Calculated properties

LDA predicts that the (110) surface of thortveitite (Sc2Si2O7) (C2/m) (15.2 Å film) (remark: doubtful: it includes the strain energy of another functional's geometry) has an E_surf of 1.22 J/m².
PET-OMat-S (machine-learned potential) gives the (11-20) facet of CdMg₂S₅Zn₂ (R3m) (5.9-Å-thick slab) an E_surf of 0.44 J/m².
SCAN gives the (1 1 0) facet of aluminium arsenide (14.2-Å-thick slab) (remark: doubtful: it includes the strain energy of another functional's geometry) an E_surf of 0.87 J/m².
rev-vdW-DF2 gives the (100) surface of YNi2B2C (I4/mmm) (7.0 Å film) (remark: doubtful: it includes the strain energy of another functional's geometry) an E_surf of 2.49 J/m².
PBEsol gives the (1 0 0) facet of HfO₄Sn (Cmmm) (13.5-Å-thick slab) an E_surf of 1.03 J/m².
PBE gives the (1 1 0) facet of AlCuIn (F-43m) (6.5-Å-thick slab) an E_surf of 0.84 J/m².
PBE predicts that the (1 1 0) facet of AgRu₃ (P4/mmm) (3.8-Å-thick slab) (remark: doubtful: it includes the strain energy of another functional's geometry) has an E_surf of 2.19 J/m².
PBEsol gives the (0 1 0) facet of AsNiP (Pca2₁) (5.6-Å-thick slab) an E_surf of 0.92 J/m².